Calculated properties

PBEsol gives a neutral silicon-on-tungsten antisite (Si$_{\mathrm{W}}$) (site 2 of 2) in WSiC$_2$ (P3m1) (-0.5% biaxial strain in the (0001) plane of the ordered structure, 32-atom supercell, referenced to the pure elements) an E$_f$ of -0.50 eV.

PBEsol gives a neutral zinc monovacancy (V$_{\mathrm{Zn}}$) (next to 1 S and 3 Se) in Zn$_2$SSe (R3m) (supercell size: 28 atoms, reference: pure elements) an E$_f$ of 3.30 eV.

PBE+D3(BJ) predicts that the neutral tungsten self-interstitial (W$_{\mathrm{i}}$) in WMo$_3$S$_8$ (Pmm2) (supercell size: 24 atoms, reference: pure elements) has an E$_f$ of 2.94 eV.

MACE-MPA-0 (machine-learned potential) gives a neutral aluminum-on-gallium antisite (Al$_{\mathrm{Ga}}$) in Zn$_2$Ga$_3$AlO$_8$ (R-3m) (supercell size: 28 atoms, reference: pure elements) an E$_f$ of -2.88 eV.